First-principles data

* ThNb$_{2}$N$_{4}$ [#63]: r2SCAN incompressibility 255 GPa